compound, space group, case, method, remark, result
La₂Au₄AgAl, R-3m, -, PW91, -, enthalpy of formation -0.59 eV/atom
Cu₂GaAlO₄, P2/m, 7.5 GPa, PBE+D3, doubtful, harmonic average of the effective mass of holes over crystal directions 1.038 mₑ
SnGeN₂, Ima2, -, DFT-r2SCAN, -, theoretical min. direct gap 1.774 eV
PtRu₂GaAl₂, Cmmm, 5 GPa, DFT-PBE, -, electronic density of states at the Fermi level N(EF) 0.215 states/eV per atom